| formula | space group | case | method | result |
|---|---|---|---|---|
| VFe3Se4 | P-43m | - | vdW-DF-cx | volume 20.2 Å³/atom |
| VNb2N3 | Cm | on the lattice of TaNb2N3 | DFT-r2SCAN | mean distance to the nearest neighbour 2.194 Å; mean distance from the V site to its 6 nearest neighbours 2.212 Å |